Computed values

## α-cristobalite SiO2(101) with 4.9 F per nm², etch step (*O)2SiF2 + CF4(g) → (*O)SiF3 + *OCF3 (CF4 breaking the Si-O back bond; once the site has reacted with 1 HF), 1.63 nm² cell
HSE06-D3(BJ)//r²SCAN+rVV10 with a ωB97M-V cluster correction results
remark: r2SCAN+rVV10 missed its lab check on barriers
activation energy Ea with respect to the adsorbed reactant state: 3.53 eV
transition-state energy minus the sum of the isolated reactant energies: 3.36 eV
backward activation energy Ea,b: 2.71 eV
overall energy barrier (largest rise from any state to a later one): 3.53 eV